First-principles data

When In on Si's site next to interstitial Fe in diamond cubic Si (space group Fd-3m) (charge +1, spin 2, about Cs symmetry, nucleus: Si with 4 Si at 2.34 to 2.35 Å, 4.83 Å from the atom with the most spin) is calculated with HSE06 hybrid DFT (remark: the isotropic part lacks core polarization), the isotropic HFCC of ²⁹Si is -3.22 MHz and the anisotropic ²⁹Si hyperfine constant b (A∥ = a + 2b) is -0.95 MHz.
When F on C's site next to N on C's site in 4H-SiC (space group P63mc) (4H polytype, charge +1, spin 1/2, on the hexagonal site of C and the quasi-cubic site of C, about C1 symmetry, nucleus: Si with 3 C at 1.87 to 1.99 Å, 3.11 Å from the atom with the most spin) is calculated with DD-PBE0 on HSE06 geometries (remark: this charge is never the stable one; rough, as it's sensitive to the k-mesh; the isotropic part lacks core polarization), the isotropic HFCC of ²⁹Si is 37.1 MHz and the anisotropic ²⁹Si hyperfine constant b (A∥ = a + 2b) is -4.60 MHz.